First-principles data

Q: What does rev-vdW-DF2 give for a single Zn adatom on bare monoclinic ZrO2(-111) (remark: the same calculation in r2SCAN+rVV10 missed its lab check on metal adatoms)?
A: The E_ads (vs. isolated atom, negative = bound) is -0.239 eV.

Q: What does RPBE give for a single Mo adatom on the Ta(110) surface (remark: the same calculation in r2SCAN+rVV10 missed its lab check on metal adatoms)?
A: The E_ads (vs. isolated atom, negative = bound) is -4.724 eV.

Q: What does r²SCAN+rVV10 give for a single Mn adatom on the Cu(111) surface (remark: this method missed its lab check on metal adatoms)?
A: The E_ads (vs. isolated atom, negative = bound) is -2.705 eV.

Q: What does GGA-PBEsol give for a single Cu adatom on W(110) with Pb in a quarter of its top layer (remark: the same calculation in r2SCAN+rVV10 missed its lab check on metal adatoms; the added element's arrangement is assumed)?
A: The E_ads (vs. isolated atom, negative = bound) is -3.577 eV.

Q: What does r²SCAN+rVV10 give for S/TiN(100) (single adatom, bare surface) (remark: not checked against measurements; the program warned about an electronic state)?
A: The E_ads (vs. isolated atom, negative = bound) is -4.213 eV.

Q: What does r²SCAN+rVV10 give for an isolated Co adatom on one W layer pseudomorphic with Mo(110) (remark: this method missed its lab check on metal adatoms; functionals disagree on its spin; the added element's arrangement is assumed)?
A: The E_ads (vs. isolated atom, negative = bound) is -4.606 eV.

Task: estimate the RPBE result for a homoepitaxial Au adatom on Au(100) (remark: the same calculation in r2SCAN+rVV10 missed its lab check on metal adatoms).
Answer: E_ads (vs. isolated atom, negative = bound) -2.295 eV

Task: estimate the r²SCAN+rVV10 result for Cu/Ir(2 ML)/Ru(0001) (single adatom, pseudomorphic film) (remark: this method missed its lab check on metal adatoms; the program warned about an electronic state; the added element's arrangement is assumed).
Answer: E_ads (vs. isolated atom, negative = bound) -3.788 eV

Task: estimate the RPBE result for a single Mo adatom on fcc Co(100) (remark: the same calculation in r2SCAN+rVV10 missed its lab check on metal adatoms).
Answer: E_ads (vs. isolated atom, negative = bound) -3.620 eV

Q: What does GGA-PBEsol give for a lone copper atom on iridium (111) carrying 25% of a monolayer of sulfur (remark: the same calculation in r2SCAN+rVV10 missed its lab check on metal adatoms; the added element's arrangement is assumed)?
A: The E_ads (vs. isolated atom, negative = bound) is -3.232 eV.

Task: estimate the rev-vdW-DF2 result for a single Cl_ad on clean Al₂O₃(0001) (α phase) (remark: not checked against measurements).
Answer: E_ads (vs. isolated atom, negative = bound) -2.053 eV

Task: estimate the RPBE result for an isolated Rh adatom on Rh(111) with 0.25 ML of Ta substituted into the surface layer (remark: the same calculation in r2SCAN+rVV10 missed its lab check on metal adatoms; the program warned about an electronic state; the added element's arrangement is assumed).
Answer: E_ads (vs. isolated atom, negative = bound) -4.421 eV

Q: What does HSE06+D3(BJ)//r²SCAN+rVV10 give for a single Ru adatom on diamond(111), with one H on each top C atom (remark: the same calculation in r2SCAN+rVV10 missed its lab check on metal adatoms; it has partly or wholly broken a bond of the surface)?
A: The E_ads (vs. isolated atom, negative = bound) is -0.846 eV.

Task: estimate the HSE06+D3(BJ)//r²SCAN+rVV10 result for a single Mo adatom on monolayer MoS2 under 3% of biaxial tension (remark: the same calculation in r2SCAN+rVV10 missed its lab check on metal adatoms).
Answer: E_ads (vs. isolated atom, negative = bound) -3.267 eV

Q: What does HSE06+D3(BJ)//r²SCAN+rVV10 give for a single Ni adatom on monolayer 1T-HfS2 (remark: the same calculation in r2SCAN+rVV10 missed its lab check on metal adatoms)?
A: The E_ads (vs. isolated atom, negative = bound) is -3.345 eV.

Task: estimate the r²SCAN+rVV10 result for an adsorbed Cu monomer on Si(100)-(2×1) with one H at each end of every surface dimer (remark: this method missed its lab check on metal adatoms; the adatom is metastable, as it's lower once it enters or rearranges the surface; may depend on the cell and k-mesh).
Answer: E_ads (vs. isolated atom, negative = bound) -1.797 eV